{"formula": "SrCuZn(PO4)2", "sg": "P-1", "xc": "r2SCAN+U+rVV10", "calculated bandgap energy [eV]": 2.5}
{"formula": "MgAl2O4", "sg": "Cmcm", "xc": "HSE", "calculated bandgap energy [eV]": 7.1}